DFT results

Formula & Space group & Case & Functional & Remark & Ballistic-limit G/W (chemical potential shift Δμ = -0.2 eV) [G₀/nm] & Ballistic-limit G/W (chemical potential shift Δμ = -0.1 eV) [G₀/nm] & Ballistic-limit G/W (chemical potential shift Δμ = +0.1 eV) [G₀/nm] & Ballistic-limit G/W (chemical potential shift Δμ = +0.2 eV) [G₀/nm] \\
\hline
TiSi2 & Cmcm & free-standing 1.07 nm thick (001) film, 6 atomic layers, 300 K, current along [1-10] & PBEsol on rescaled r²SCAN geometries & not checked against measurements & 5.62 & 4.79 & 3.25 & 3.36 \\